tetragonal SrTiO3 (strontium titanium oxide) in P4mm, on the lattice of BaTiO3 by DFT-PBE -> lowest optical phonon at the zone centre (negative if imaginary) -106.7 cm⁻¹